DFT results

compound, system, method, remark, mean ICOHP of the intact back bonds to Rh before the modification (surface Rh bonded to 1 I of the added atoms) [eV], mean ICOHP of the intact back bonds to Rh after the modification (surface Rh bonded to 1 I of the added atoms) [eV]
initially clean Rh(100) after adsorption of 3.5 I atoms per nm², 1.15 nm² cell, r2SCAN+rVV10, from a provisional projection; its electronic state is in doubt; r2SCAN+rVV10's magnetism here may be an artefact, -1.33, -1.27